Simulation summary

| compound | space group | system | method | remark | result | experiment |
|---|---|---|---|---|---|---|
| Cd2BeSeTe2 | Imm2 | - | revTPSS | - | computed band gap 1.05 eV | - |
| tetradymite-type Bi2Te2Se | - | strained +3.6% in shear between [11-20] and [1-100] | GW (G₀W₀@r2SCAN) | - | computed smallest direct gap 0.608 eV | Bi2Te2Se (R-3m): band gap 0.3 eV (n-type) |
| YSc2InN (yttrium scandium indium nitride) | #123 | under uniaxial strain of +1.5% in the [110] direction | PET-OMAD-S (machine-learned potential) | - | volume 18.9 Å³ per atom | - |
| BaSrO4 (barium strontium oxide) | #65 | -0.5% biaxial strain parallel to (100) | DFT (LDA) | - | lowest optical phonon at the zone centre (negative if imaginary) -128.6 cm⁻¹; mean electronic relative permittivity 3.588; long-wavelength refractive index (mean over directions) 1.894 | - |
| hexagonal Ga2S3 | - | +2% biaxial strain in (11-20), no Poisson relaxation | PET-OMat-S (machine-learned potential) | - | energy relative to the unstrained cell 4.619 meV/atom; mean in-plane stress, positive in tension 1.534 GPa | - |
| In5Al3N4Sb4 | #160 | - | PET-OMat-S (machine-learned potential) | without LO-TO splitting | highest zone-center phonon 717 cm⁻¹ | - |
| AcAgOSe | #129 | - | DFT (LDA) | doubtful | static dielectric constant 19.0 | - |
| Ba5Se4Te | I4/m | - | hybrid DFT (HSE06) | without LO-TO splitting | highest zone-center phonon 131 cm⁻¹ | - |